Simulation summary

HSE06 on r²SCAN geometries gives an O atom (bonded to 1 In, 1 Ga and 1 Zn; 3.74 Å from the defect) at an O vacancy (charge +2; the missing O was bonded to 2 In and 1 Zn; nearest metals Zn at 2.0 Å, In at 2.0 Å, In at 2.6 Å, Ga at 3.1 Å and Ga at 3.2 Å) in amorphous phase of InGaZnO4 (270 K/ps quench) (remark: such values missed their lab check; a learned potential made the glass) a quadrupole coupling C_Q of ¹⁷O of 4.99 MHz.

one-shot HSE06 on r²SCAN+rVV10 orbitals and geometries gives a free-standing Hf0.5Zr0.5O2 slab (parent phase: tetragonal P42/nmc, orientation: (101), cation layers: 3) (indexed on a 3.6 × 3.6 × 5.2 Å cell, Hf and Zr in alternate planes, with 4 H2O taken up on each face per 45 Å² cell) (remark: this method missed its lab check; it may have no barrier to the lower form; sensitive to the arrangement of H; only metastable; the k-mesh can miss a band edge) an ionisation energy (from the bulk band edge, face with the higher vacuum level) of 6.57 eV and an ionisation energy (from the bulk band edge, face with the lower vacuum level) of 6.54 eV.

ωB97M-V/SMD//B3LYP-D4 with no outer waters predicts that [Ge(C6H4O7)(OH)2(H2O)]2− in water (octahedral, singlet, ligand bound by 1 alcohol O and 2 carboxyl O; ligand, in any protonation state: citrate) has a Wiberg bond order from Ge to the ligand's alcohol O of 0.59, a lowest Wiberg bond order from Ge to the ligand's carboxyl O of 0.44, a highest Wiberg bond order from Ge to the ligand's carboxyl O of 0.45, a lowest Wiberg bond order from Ge to hydroxide of 0.67, a highest Wiberg bond order from Ge to hydroxide of 0.69 and a Wiberg bond order from Ge to water of 0.31.

rev-vdW-DF2 gives Si-terminated TiSi(210) (lattice constants b < c < a) with adsorbed C2 (remark: this method missed its lab check) a formation energy (against CH4(g) and H2(g)) of 3.48 eV.

r²SCAN with a full core hole predicts that an O atom (neighbours Zn at 1.93 Å (which has 4 O), Zn at 1.95 Å (4 O), Zn at 2.02 Å (4 O), Zn at 2.07 Å (4 O)) in In-Ga-Zn oxide (amorphous, 1:1:4 metal atomic ratio) (defect-free, quenched sample 2, rearranged to a lower form, 1 eV broadening, energy scale calibrated to ZnO's measured peak) (remark: not checked against measurements; a learned potential made the glass) has a peak cross-section of the O K-edge absorption (1st of 3 peaks) of 1.21 Mb, a peak cross-section of the O K-edge absorption (2nd of 3 peaks) of 1.00 Mb and a peak cross-section of the O K-edge absorption (3rd of 3 peaks) of 0.52 Mb.

optB88-vdW on rev-vdW-DF2 geometries gives an ordered monolayer of the carboxylic acid C7HF5O2 (R-COOH → RCOO* + ½ H2, R = pentafluorophenyl) on adsorbate-free Cu(111) surface (3.64 molecules per nm², 2 per cell) (remark: this kind of calculation missed its lab check; such changes were mostly too negative; noisy by about 0.05 eV) a change in work function on coating of 0.28 eV.

PBE0-D3(BJ)//ωB97X-D3(BJ) gives gaseous IrCl(OH) (name: chloro(hydroxo)iridium) (remark: not checked against measurements) a vertical electron affinity of 2.20 eV, an adiabatic electron affinity of 2.40 eV and an anion vertical detachment energy of 2.56 eV.

r²SCAN+rVV10 predicts that Br-covered Ge(100) at 9.4 Br atoms/nm², starting from the clean p(2×2) buckled-dimer surface (1.28 nm² cell) (remark: a rebuilt layer, which a real surface needn't reach; from a provisional projection) has a mean ICOHP of the intact back bonds to Ge before the modification (surface Ge bonded to 1 Br of the added atoms) of -4.87 eV and a mean ICOHP of the intact back bonds to Ge after the modification (surface Ge bonded to 1 Br of the added atoms) of -4.83 eV.

DFT-r2SCAN predicts that a Zn atom (bonded to 3 O and 1 H; to 4 O without the defect; 1.67 Å from the defect) at interstitial H (charge -1; as H on metal; nearest metals Zn at 1.6 Å, Zn at 1.7 Å, Ga at 3.1 Å, In at 3.3 Å and In at 3.3 Å) in In-Ga-Zn oxide (amorphous, 3:1:2 metal atomic ratio) (remark: such values missed their lab check; a learned potential made the glass; usually not the lowest form at this charge) has a quadrupole coupling C_Q of ⁶⁷Zn of -17.5 MHz and a field-gradient asymmetry η of 0.18.

r²SCAN-D4//ωB97X-D3(BJ) gives CoBr(CO) → CoBr + CO (gas phase) (remark: not checked against measurements) a bond dissociation energy at 0 K of 2.27 eV.

CCSD(T)//ωB97X-D3(BJ) predicts that the electron-induced ion-pair dissociation of gaseous (SiH3)2O into the SiH3⁻ anion and a rearranged SiH3O⁺ cation (remark: not checked against measurements) has a thermochemical threshold energy at 0 K of 10.31 eV.

B3LYP-D4/C-PCM with no outer waters gives [Ta(C4H2O4)(OH)3(H2O)](aq) (octahedral, singlet, ligand bound by 2 carboxyl O; ligand, in any protonation state: maleate) a shortest bond length from Ta to the ligand's carboxyl O of 2.023 Å, a longest bond length from Ta to the ligand's carboxyl O of 2.040 Å, a shortest bond length from Ta to hydroxide of 1.905 Å, a longest bond length from Ta to hydroxide of 1.916 Å and a bond length from Ta to water of 2.284 Å.

HSE06 on r²SCAN geometries gives an O vacancy (charge +1; the missing O was bonded to 2 In, 1 Ga and 1 Zn; nearest metals In at 2.1 Å, Zn at 2.2 Å, In at 2.4 Å, Ga at 3.0 Å and Zn at 3.1 Å) in amorphous In-Ga-Zn oxide (In:Ga:Zn = 1:3:2) (remark: not checked against measurements; a learned potential made the glass; this form is never the stable one in HSE06) a standard deviation of the whole ESR pattern from In, Ga and H hyperfine splittings of 270.9 mT, a standard deviation of the whole ESR pattern from In, Ga and H hyperfine splittings (without the nucleus that adds most) of 21.2 mT and a participation ratio of the spin (as a share of a cell of about 170 atoms) of 0.053.

transition-state theory on rev-vdW-DF2//r²SCAN+rVV10 gives the reaction MoOCl3* + H2 → MoHOCl2* + HCl on amorphous HfO2 with 6.7 OH per nm², carrying the product of MoOCl4 → MoOCl3* + Cl* (1.19 nm² cell, gas at 10 Pa) (remark: not checked against measurements; one patch of a glass that a learned potential made; other bonds change too; the precursor's own reaction is doubtful; the reference surface relaxed to a lower form) a Arrhenius activation energy of desorption of the gaseous product (250 °C) of 0.22 eV and a log10 of the rate constant of desorption of the gaseous product in s⁻¹ (250 °C) of 12.9.

DFT-r2SCAN gives a Zn interstitial defect in TiSi2 (titanium disilicide) in Fddd, orthorhombic (remark: not checked against measurements) a solution energy (against bulk Zn) of 2.70 eV.

DFT-r2SCAN predicts that the bcc-Mo Σ11[1-10](113) STGB with Si impurities (substituting for Mo, 1.01 solute atoms per nm²) has a shortest Si-Mo distance of 2.49 Å, a Bader charge of the Si solute of -0.64 e and an expansion normal to the boundary, relative to the clean one of -0.04 Å.